4H-silicon carbide, Ge-on-Si substitution adjacent to a Mg-on-Si substitution, on a hexagonal Si lattice site and a quasi-cubic Si lattice site, respectively, total spin moment 2 μB in the 0 charge state and 1 μB in the -1 charge state
functional: r2SCAN meta-GGA
remark: the pair isn't bound at some charges
mass-weighted displacement ΔQ between the charge states (0/-1): 0.53 amu^½ Å
largest displacement of an atom between the charge states (0/-1): 0.04 Å

alpha-Al2O3 (R-3c), Mo on Al's site, net spin 3 μB at charge 0 and 2 μB at charge -1
functional: DD-r2SCAN
mass-weighted displacement ΔQ between the charge states (0/-1): 1.26 amu^½ Å
largest displacement of an atom between the charge states (0/-1): 0.10 Å